DFT results

| Compound | Space group | System | Functional | Remark | Result |
|---|---|---|---|---|---|
| monoclinic HfO2 | P21/c | Nb–Zr complex (Nb_{Hf}–Zr_{Hf}), -1 charge state, S = 1, near-C1 symmetry | DD-PBE0 on HSE06 geometries | - | N↑ − N↓ summed over all Hf atoms 0.08 electrons; N↑ − N↓ summed over all Nb atoms 1.48 electrons; N↑ − N↓ summed over all O atoms 0.42 electrons; N↑ − N↓ summed over all Zr atoms 0.02 electrons |
| interstitial F in amorphous Ga-Zn oxide (Ga:Zn = 1:1) | - | mean over sites | HISS | a learned potential made the glass; not checked against measurements; a lower hop is often missed; one hop doesn't show how mobile it is | minimum Ea for a single F hop (q = -1) 1.14 eV |
| HfZrO4 | Cmmm | Ce dopant on a Hf site (Ce_{Hf}) | r²SCAN with HSE06 band edges | not checked against measurements | zero-phonon line for hole capture in charge state -1 3.55 eV; Franck–Condon relaxation energy on hole trapping by the -1 charge state 1.07 eV; average vibrational quantum for hole capture by a center of charge -1 78 meV; lower bound on the HR factor for hole capture at charge -1 13.7; classical energy barrier for hole capture by multiphonon emission at charge -1 1.44 eV; FWHM at 300 K of the luminescence from hole capture by a centre of charge -1 0.71 eV |
| rearranged form of bare C54-TiSi2(001), after adsorbing 11.5 S per nm² | - | reaction 1/2 S2(g) → S(surface), 1.57 nm² cell | r²SCAN+rVV10 | not checked against measurements; a rebuilt layer, which a real surface needn't reach | cumulative average reaction energy up to this coverage, starting from zero -2.18 eV; mean differential reaction energy over the coverage step from 7.7 per nm² to this coverage -1.43 eV |
| amorphous In-Zn-O with In:Zn = 2:1 | - | O atom (bonded to 4 In; to 3 In and 1 Zn without the defect; 3.12 Å from the defect) at interstitial H (charge -1; as H on metal; nearest metals Zn at 1.7 Å, In at 1.9 Å, In at 2.7 Å, In at 3.1 Å and In at 3.2 Å) | HSE06 on r²SCAN geometries | such values missed their lab check; a learned potential made the glass; usually not the lowest form at this charge | oxygen-17 quadrupolar coupling C_Q -2.81 MHz |
| In-Ga-Zn oxide (amorphous, 3:2:1 metal atomic ratio) | - | In atom (neighbours O at 2.12, 2.13, 2.15, 2.19, 2.36 and 2.53 Å; nearest metal In at 3.02 Å; 4.49 Å from the defect) at an O vacancy with one H 3.1 Å away (charge 0; as H on metal; the missing O was bonded to 2 In and 2 Ga; the metals nearest to the vacant site are Zn at 2.2 Å, In at 2.2 Å, In at 2.3 Å, In at 2.5 Å and Ga at 3.6 Å) | HSE06 on r²SCAN geometries | not checked against measurements; a learned potential made the glass; it may ionize in a larger cell; this method's Ga and In couplings were 30 to 70% too small in two measured radicals; the isotropic part lacks core polarization; this form is never the stable one in HSE06 | ¹¹⁵In isotropic hyperfine coupling constant 152 MHz; weakest principal hyperfine coupling to the indium-115 nucleus 150 MHz; A_mid(¹¹⁵In) (hyperfine principal value of intermediate magnitude) 151 MHz; largest-magnitude principal value of the ¹¹⁵In hyperfine tensor 155 MHz |
| uncoated RuO2(110) substrate | - | ordered monolayer of the thiol C8H18S (R-SH → RS* + H*, R = octyl, H* on a surface anion), areal density 2.55 nm⁻², 1-molecule supercell | rev-vdW-DF2 | r2SCAN+rVV10's magnetism here may be an artefact; without spin, though the layer may be magnetic | number of gauche torsions along the tails, Ng 0 per cell; ⟨N_bonds⟩ (molecule–surface) 1 per molecule; d(S_mol–Ru_surf) 2.31 angstrom |
| intergranular diffusion of boron along the Σ3(112)[1-10] symmetrical tilt boundary of bcc tungsten | - | - | RPBE | the same calculation in r2SCAN missed its lab check | energy of substitutional B above the most favourable B configuration there 1.48 eV |